DFT results

AlBAs2 (R3m) | r²SCAN+D3(BJ) | heat of formation -0.13 eV/atom
Cd3Zn4Te7 (P1), As substituting for Te (site 3 of 7), 1 in 14 | HSE | substitution energy E_sub 1.75 eV
AlGe5Ru4 (Amm2, orthorhombic) | PET-OMat-S (machine-learned potential) | highest phonon frequency at q = 0 for the cell used in the calculation 322.1 cm⁻¹
CaAl2Si2-type As2BaMg2, (11-20) face, 11.2 Å film | r²SCAN+rVV10 | EA 2.73 eV
AuCNS (C2/c, monoclinic) | OFR2 (remark: doubtful: it includes the strain energy of another functional's geometry) | heat of formation 0.27 eV/atom
BaNiO5Yb2, thin (100)-oriented layer, about 7 Å thick, with Co for the outermost Ni | GGA-PBEsol | electronic density of states near the Fermi level (within about 0.2 eV) 1.809 states/eV per atom | degree of spin polarisation around EF -98.14 % | largest local magnetic moment (spin contribution) 1.217 Bohr magnetons
Sc4ZnZr (P4/mmm, tetragonal), substitutional Au impurity at the Zn site, 1 in 4 | BEEF-vdW | substitution energy E_sub -0.64 eV
S4Se2Sn3 (P-1, triclinic), 2D slab, 1 layer | HSE06@PBE | calculated minimum direct band gap 2.360 eV
HfMoGa6 (P4/mmm), neutral Hf-on-Ga antisite (next to 8 Ga and 4 Hf), 32-atom cell, from the pure elements | PET-MAD-S 1.6 (machine-learned potential) | energy of formation 1.16 eV
BaAu2AgGa (I-4m2), (100) surface, 4.4 Å film | HSE | electronic density of states near the Fermi level (within about 0.2 eV) 0.323 states/eV per atom
Ag7AuCa2P4 (Pm, monoclinic) | GGA-PBEsol (remark: doubtful: the cell and its end members may not have kept one structure) | mixing enthalpy with respect to P42/mnm CaAg4P2 and P42/mnm CaAu4P2 -4.221 meV per atom
CuMoTi2 (P4/mmm, tetragonal), (110) face, 8.9 Å film | r²SCAN | vacuum work function 4.46 eV